Q: What does DFT (PBEsol) give for MgHg2ZnSeTe3 [Cm]?
A: The bulk modulus K is 43 GPa.

Q: What does MACE-MPA-0 (machine-learned potential) give for FeMn2CrSc2 [C2/m]?
A: The bulk modulus K is 118 GPa.

Q: What does DFT (PBEsol) give for SnSi4C5 [Imm2]?
A: The bulk modulus K is 201 GPa.

Q: What does DFT (PBEsol) give for Ba3SrPt4Ni4 [Pmm2]?
A: The bulk modulus K is 105 GPa.

Q: What does PET-OMat-S (machine-learned potential) give for Al5N4As [I-4m2]?
A: The bulk modulus K is 150 GPa.

Task: estimate the EAM (force field) result for Cu2PdNi5 [I4/mmm].
Answer: bulk modulus K 152 GPa

Task: estimate the MACE-MPA-0 (machine-learned potential) result for SbInO3 [Pnma].
Answer: bulk modulus K 109 GPa

Q: What does PET-OMAD-S (machine-learned potential) give for Li3Lu2ScPt3Si3 [Imm2]?
A: The bulk modulus K is 122 GPa.

Q: What does DFT (PBEsol) give for ZrBa2Li2SeS4 [C2/m]?
A: The bulk modulus K is 44 GPa.

Q: What does PET-OMAD-S (machine-learned potential) give for SnAl2Se [I-42d]?
A: The bulk modulus K is 48 GPa.

Task: estimate the DFT (PBEsol) result for Al2GaIn2Sb5 [R3m].
Answer: bulk modulus K 48 GPa

Task: estimate the MACE-MPA-0 (machine-learned potential) result for GaIr2Zr [I4/mmm].
Answer: bulk modulus K 220 GPa

Task: estimate the PET-OMat-S (machine-learned potential) result for MnCd2S3 [P6_3mc] (remark: not the ground state).
Answer: bulk modulus K 55 GPa

Q: What does hybrid DFT (HSE06) give for GaY3N [Pm-3m]?
A: The bulk modulus K is 95 GPa.

Q: What does rVV10 give for Sn2ZrHfSe8 [P-1]?
A: The bulk modulus K is 35 GPa.

Task: estimate the DFT (PBEsol) result for AlSc2Y2N5 [Immm].
Answer: bulk modulus K 189 GPa